Computed values

r2SCAN on HSE06 geometries run on bixbyite indium oxide (Ia-3, no. 206), complex formed by a vacant In site and a Mg-on-In substitution (VIn–MgIn), charge -1, spin 1/2, on the In site with 6 O at a mean 2.18 Å and the In site with 6 O at a mean 2.19 Å, about C1 symmetry, nucleus: O with 1 O at 1.31 Å and 1 In at 2.47 Å, with the most spin (remark: the sign means little, as η is near 1) finished: ¹⁷O quadrupole coupling constant = 14.5 MHz
rev-vdW-DF2 run on reaction Mo(C6H6)(CO)3* + O* → Mo(cyclo[CCHCHCHCHCH])(CO)3* + OH* on Mo(110) finished: C-H bond length in the transition state (breaking bond) = 1.53 angstrom, H-O bond length in the transition state (forming bond) = 1.21 angstrom, absolute value of the transition-state imaginary frequency, frozen slab = 1365 1/cm, Bader charge on the adsorbate in the transition state (net) = -3.47 e, ZPVE correction to the forward barrier height = -0.26 eV
r2SCAN ΔSCF on HSE06 geometries run on m-phase HfO2(001) on an amorphous SiO2 layer, Hf atom (bonded to 7 O at 2.05 to 2.27 Å; 2.6 Å from the defect's centre; 1.0 Å into the monoclinic HfO2 from the interface) at an O vacancy with added 2 H (charge +4; 0.9 Å into the amorphous SiO2 from the interface) in a stack (remark: atoms' shifts narrowly missed their lab check; one small model of the interface; includes a wider rearrangement of the stack; atoms move off their sites; the passivant doesn't stay bonded at the defect; the defect has rebonded away from its first site; the frozen core made Hf's shifts 21% too large in test molecules) finished: Hf 4f BE shift vs. the mean BE inside defect-free m-HfO2 = 1.49 eV
LAK on r2SCAN geometries run on low-density non-crystalline InGaZnO4 (mass density 4.75 g/cm³), Zn atom (bonded to 3 O at 1.80 to 1.97 Å), defect-free quenched configuration #6 (remark: such values missed their lab check; a learned potential made the glass) finished: zinc-67 quadrupolar coupling C_Q = 52.3 MHz
scalar-relativistic r2SCAN run on an isolated pair of neutral Mg and Cd atoms, lowest electronic state found, the interaction energy over the bare nuclei's repulsion (remark: not checked against measurements) finished: V(r)/[Z₁Z₂e²/(4πε₀r)] at a separation of 1.1 Å = 0.00878, V(r)/[Z₁Z₂e²/(4πε₀r)] at a separation of 1.2 Å = 0.00627, V(r)/[Z₁Z₂e²/(4πε₀r)] at a separation of 1.3 Å = 0.00456, V(r)/[Z₁Z₂e²/(4πε₀r)] at a separation of 1.4 Å = 0.00339, V(r)/[Z₁Z₂e²/(4πε₀r)] at a separation of 1.5 Å = 0.00256, V(r)/[Z₁Z₂e²/(4πε₀r)] at a separation of 1.6 Å = 0.00197
RPBE on rescaled r2SCAN geometries run on cubic copper (Cu) (Fm-3m, no. 225), cleavage along a (111) plane doped with Zr at Cu sites, Zr areal density 4.52 nm⁻², i.e. 1 per 4 in-plane primitive cells, uncharged cell, interlayer spacing 2.06 Å at the cut (remark: not checked against measurements) finished: Griffith work of fracture after relaxation (both fracture surfaces together) = 1.972 J m⁻²
r2SCAN+rVV10 run on rutile TiO2 supercell (8 formula units) containing 1 oxygen vacancy and 2 Ga substituting for Ti, most stable configuration found, (110)-oriented film, +2% in-plane biaxial strain, P1 symmetry (remark: not checked against measurements; for one orientation of the dopants) finished: effective CN of Ti atoms = 5.4, maximum displacement of titanium atoms from their ideal sites = 0.30 angstrom, maximum displacement of oxygen atoms from their ideal sites = 0.29 angstrom
PBEsol run on single aluminum atom adsorbed on the Zr-terminated (10-10) facet of P6/mmm-structured Zr4Al3, without reconstruction, thermodynamically most stable termination (remark: the same calculation in r2SCAN missed its lab check on pure metals' adatoms) finished: barrier height for migration along the [001] direction = 0.94 eV, sum of formation and migration energies for diffusion along [001], stoichiometric composition at 300 °C = 1.64 eV, migration energy Em for motion across [001] = 1.17 eV, Arrhenius activation energy for diffusion (formation + migration) at right angles to [001], stoichiometric material at 300 °C = 1.87 eV
optB88-vdW//r2SCAN+rVV10 run on amorphous Al2O3 with 7.2 OH per nm², reaction [C6H6N]* + Mo(PhEt)2 → [C6H6N]Mo(PhEt)* + PhEt (Mo(PhEt)2 = bis(ethylbenzene)molybdenum) at a full inhibitor layer of aniline (bound by aniline + OH* → C6H6N* + H2O; 4.5 per nm²), less one molecule per cell,, 1.11 nm² cell (remark: not checked against measurements; from a constrained structure, not a true saddle; one patch of a glass that a learned potential made; the constraint may raise the top; the slab has a lower form) finished: ΔE‡ relative to the separated reactants = 2.62 eV, transition-state energy relative to the adsorbed state = 3.78 eV
HSE06 run on H on O's site in a stack of monoclinic HfO2(010) between TiN(001) electrodes, 3-fold Hf-coordinated site in m-HfO2, 9.9 Å from the electrode's outermost plane at interface 1, 9.4×10¹³ cm⁻² (remark: one site in one model; not checked against measurements) finished: formation energy with EF at the electrode Fermi level, relative to H2 and O2 molecules = 5.72 eV
LDA run on polar orthorhombic (Pca21) ZrO2 with Ge on 6.25% of the cation sites, in-plane lattice fixed to the polar phase's (111) plane at -2% biaxial strain, most stable orientation of this phase, one Zr30Ge2O64 special quasirandom structure (remark: not checked against measurements) finished: minimum pseudocubic lattice parameter = 4.963 angstrom, intermediate axis length of the pseudocubic unit cell = 4.978 angstrom, pseudocubic long-axis length = 5.192 angstrom
PBEsol ΔSCF on r2SCAN+rVV10 geometries run on OH-terminated α-cristobalite SiO2(101) bearing 4.9 single Si–OH groups per square nanometer, N atom (in C4H13N2Zr; bonded to 2 C and Zr; one of 2 alike) of the adsorbed product of the step O-Zr(NMe2)3* → O-ZrH(NMe2)2* + MeN=CH2 (earlier: Zr(NMe2)4 binds at O-H and loses NMe2 as HNMe2), surface concentration Γ = 0.61 nm⁻² (remark: its lab check passed, but had no case like this; the product may have lower forms) finished: N 1s BE (vs. E_vac of the adsorbate-free surface, one-point calibration to experiment) = 403.22 eV
LDA run on wurtzite GaN with 16.7% Yb on the cation sublattice, 0 GPa, Ga40Yb8N48 quasirandom supercell, single configuration, one polar domain (remark: not checked against measurements) finished: elastic constant C11 = 301 GPa, elastic constant C12 = 139 GPa, elastic constant C13 = 120 GPa, elastic constant C33 = 293 GPa, elastic constant C44 = 79 GPa
transition-state theory on rev-vdW-DF2//r2SCAN+rVV10 run on Si(100)-(2×1), with one H on each dimer atom, reaction Si-H* + SiH3Cl → Si-SiH3* + HCl, 1.18 nm² cell, gas at 10 Pa (remark: this method missed its lab check on sticking probabilities; with estimated vibrations) finished: log10 of the net rate per site in s⁻¹ at 150 °C, for this reaction in the absence of competing ones = -15.9, log10 of the net rate per site in s⁻¹ at 250 °C, for this reaction in the absence of competing ones = -12.6, log10 of the net rate per site in s⁻¹ at 350 °C, for this reaction in the absence of competing ones = -10.3, log10 of the net rate per site in s⁻¹ at 450 °C, for this reaction in the absence of competing ones = -8.6
PBEsol ΔSCF on r2SCAN geometries run on monoclinic zirconia, In-on-Zr substitution (InZr), charge -1, atom: O with 3 Zr at 2.12 to 2.22 Å and 1 In at 2.40 Å, 2.4 Å from the defect (remark: such values missed their lab check) finished: oxygen 1s core-electron binding energy minus its value at the same site in the defect-free lattice = -0.49 eV, O 1s core-level binding energy shift relative to the average over O sites in the perfect crystal = -0.26 eV
B2GP-PLYP-D3(BJ)//ωB97X-D3(BJ) run on the gas-phase dissociative ionization e⁻ + LaCp → La⁺ + Cp + 2 e⁻ (remark: not checked against measurements; a ground state's spin is unsure; an atom's spin-orbit lowering may be too small) finished: reaction threshold energy from thermochemistry at 0 K = 9.88 eV
LAK + Boltzmann transport with a constant relaxation time run on cubic RbBi2 (Fd-3m, no. 227), r2SCAN-relaxed structure (remark: the same calculation in r2SCAN missed its lab check on Hall coefficients for a constant mean free path; without dispersion, so weakly bound layers or chains may lie too far apart) finished: normal Hall coefficient at 295 K (low field, negative for n-type conduction) = -0.774 ×10⁻¹⁰ m³/C
RPBE run on diffusion of the Ni self-interstitial along the coincidence interface of NiAl(110) with Ru(0001), 8:15 coincidence cell, rotation angle 30°, Ru strained by -0.2% and -2.2% (remark: the same calculation in r2SCAN missed its lab check; an idealized interface; a path might leave an antisite behind) finished: migration activation energy Ea,m parallel to [001] = 1.00 eV
r2SCAN+rVV10 run on β-Si3N4(0001) substrate with reactive-site densities of 6.0 NH2/nm² and 6.0 NH/nm², reaction N-H* + GaEt3 → N-GaEt2* + C2H6 (first ligand exchange), in-plane supercell area 1.50 nm² finished: Bader charge on the reacting N atom in the transition state = -1.74 e, Bader charge on the reacting H atom in the transition state = 0.36 e, Bader charge on the reacting Ga atom in the transition state = 1.40 e, Bader charge on the reacting C atom in the transition state = -0.38 e
HSE06 run on gallium nitride (GaN), complex formed by a native N interstitial and a B-on-Ga substitution (N_{i}–B_{Ga}), charge 0, spin 1/2, about Cs symmetry, nucleus: Ga with 5 N at 1.98 to 2.17 Å, 2.17 Å from the atom with the most spin (remark: the isotropic part lacks core polarization) finished: ⁶⁹Ga principal hyperfine coupling constant (smallest in magnitude) = -20.5 MHz, gallium-69 hyperfine parameter along the principal axis of second-strongest coupling = -21.1 MHz, principal value of A(⁶⁹Ga) with the greatest magnitude = -24.4 MHz
B2GP-PLYP-D3(BJ)//ωB97X-D3(BJ) run on the gas-phase dissociative ionization e⁻ + iPr-amd → CH3CNCH(CH3)2 + NiPr⁺ (rearranged) + 2 e⁻, parent molecule: the neutral radical of the N,N'-diisopropylacetamidinato ligand (remark: not checked against measurements) finished: reaction threshold energy from thermochemistry at 0 K = 9.71 eV
HSE06 on r2SCAN+rVV10 geometries run on tetragonal P42/nmc ZrO2 with La substituting 18.8% of the cation sites and charge-compensating vacancies on 4.69% of the O sites, fully relaxed Zr26La6O61 supercell, one special quasi-random structure (remark: not checked against measurements; the tetragonal cell is distorted, and is tetragonal only on average; nearer to cubic than to tetragonal) finished: calculated band-gap energy (counting any defect levels) = 5.2 eV
r2SCAN+rVV10 run on Nb,N-codoped polar orthorhombic HfO2 (Pca2₁) with Nb on 6.25% of cation sites and N on 3.12% of anion sites, unstressed, one Hf30Nb2O62N2 SQS, uniform polarization inversion, SA-type oxygen displacement across the cation planes, Pbcm structure on the path finished: average anion displacement relative to the cations = 0.684 angstrom, anion effective charge Z_eff averaged over its displacement = -2.04 e
RPBE on r2SCAN+rVV10 geometries run on Sc/1H-WS2 free-standing monolayer with a four-S vacancy cluster made of two adjacent empty columns (one Sc atom) (remark: not checked against measurements) finished: activation energy for penetration of the sheet from the site where it lands = 3.45 eV
r²SCAN run on non-crystalline In–Ga–Zn oxide with [In]:[Ga]:[Zn] = 1:3:6, O atom (bonded to 1 In, 1 Ga and 2 Zn; 3.56 Å from the defect) at an O vacancy (charge +2; the missing O was bonded to 2 Ga and 1 Zn; nearest metals Ga at 1.8 Å, Zn at 2.0 Å, Ga at 2.7 Å, Zn at 3.0 Å and Zn at 3.5 Å) (remark: such values missed their lab check; a learned potential made the glass; includes a lasting rearrangement of the glass) finished: oxygen-17 quadrupolar coupling C_Q = 2.57 MHz, η (EFG) = 0.15
RPBE run on fluorite-type nickel disilicide, Al-on-Si substitution (AlSi) (remark: not checked against measurements) finished: elastic dipole P, with Pij = P δij (positive for expansion of the host) = 0.4 eV
r2SCAN+rVV10 run on unsupported (210) thin film of brookite-phase TiO2 with 4 cation layers, pristine surface, indexed using lattice parameters 9.2, 5.4 and 5.1 Å (remark: the same calculation in HSE06 missed its lab check; the k-mesh can miss a band edge) finished: ionization energy from the bulk VBM averaged over both surfaces = 7.53 eV
rev-vdW-DF2 run on the reaction Zr(cyclo[CCHCHCHCH])* → Zr* + cyclo[CCHCHCHCH]* on Si-terminated ZrSi2(021) (axes c < a < b) (remark: this method puts whole depositions too far uphill) finished: energy of reaction with all species adsorbed separately = 0.97 eV
r2SCAN on r2SCAN+rVV10 geometries run on bare Ru(0001) surface, C atom (in C14H17Ru; bonded to 3 C and Ru; C-C 1.44 to 1.50 Å, C-Ru 2.18 Å) of the adsorbed product of the step Ru(EtCp)2 → C14H17Ru* + H* (Ru(EtCp)2 dissociates at a C-H bond of an ethyl's CH3), surface concentration Γ = 0.99 nm⁻² (remark: the product may have lower forms) finished: atoms-in-molecules (AIM) charge on C in the ground state = -0.14 e, Bader charge of C with the core hole (hole charge included) = -1.17 e, Bader electron gain ΔN of the adsorbate in response to core ionization (overestimates the transferred charge) = 0.70
r2SCAN on r2SCAN+rVV10 geometries run on hydroxylated (-111) face of monoclinic-phase HfO2 bearing 2.3 terminal and 2.3 bridging OH groups per square nanometer, surface Hf atom (bonded to 6 O, and to O of the adsorbate; 1.9 Å below the adsorbate-free surface's top heavy atom; one of 2 alike) beside intact adsorbed CoCp(CO)2, surface concentration Γ = 0.76 nm⁻² (remark: a bond of the surface opens) finished: atoms-in-molecules (AIM) charge on Hf in the ground state = 2.66 e
optB88-vdW//r2SCAN+rVV10 run on amorphous MoO3 with 4.1 OH per nm² (a model of molybdenum's native oxide), reaction Ru(tmm)(CO)3 → C7H5O3Ru* + H* (by C-H scission; Ru(tmm)(CO)3 = tricarbonyl(trimethylenemethane)ruthenium), 1.46 nm² cell (remark: not checked against measurements; one patch of a glass that a learned potential made) finished: ΔEr for forming the adsorbed products from the non-interacting reactants = -1.06 eV
transition-state theory on ωB97M(2)//PBE0-D3(BJ) run on gas-phase reaction Ti(NMe2)3(NiPr2) → TiH(NMe2)3 + iPrN=CMe2 (remark: not checked against measurements) finished: log10[k∞(200 °C)/s⁻¹] = -6.8, log10[k∞(300 °C)/s⁻¹] = -3.3, log10[k∞(400 °C)/s⁻¹] = -0.9